PBEsol + dilute-defect thermodynamics run on Al2Sc (Fd-3m), Al_i defect (remark: not checked against measurements; a host atom left its site as it relaxed) finished: effective energy of formation of the defect at low temperature, stoichiometric crystal = 3.58 eV
PBEsol + dilute-defect thermodynamics run on Al3Nb (I4/mmm), Al_i defect, TiAl3 prototype, Pearson symbol tI8 (remark: not checked against measurements; a host atom left its site as it relaxed; may not be converged with the cell's size) finished: effective energy of formation of the defect at low temperature, stoichiometric crystal = 3.65 eV